Calculated properties

compound	symmetry	case	theory	remark	work function [eV]
V$_4$Cr(10-11)	R-3m	3.4 Å film	LDA	-	3.94
CV$_2$(001)	Pbcn	5.0 Å film	HSE	-	3.56
BaRu$_2$O$_6$(11-20)	P-31m	7.9 Å film	r²SCAN	-	5.04
YbFe4Ge2	P42/mnm	(100) surface, 7.1 Å film	rMS-RPBEl	-	4.23
MgCu$_2$In(11-20)	P6$_3$/mmc	10.9 Å film	r²SCAN+D3(BJ)-ATM	-	4.53
Ni$_2$Se$_3$(0001)	R-3c	13.0 Å film	LDA	-	5.32
La$_2$Rh$_2$Au(100)	P4/mbm	7.4 Å film	r²SCAN	-	2.50
Au$_3$Ag$_2$In(11-20)	P-6m2	7.4 Å film	HSE12s	-	4.42
NiIn$_6$Bi$_2$(10-10)	P-62m	13.8 Å film	r²SCAN	-	4.23
HfZr2Zn3	P4/mmm	(110) surface, 9.3 Å film	HSE	-	4.17
Sr2IrAuIn4	Amm2	(010) surface, 11.2 Å film	r²SCAN	-	3.54
CuSnBiTe3	P21/m	(100) surface, 9.0 Å film	r²SCAN	doubtful	4.28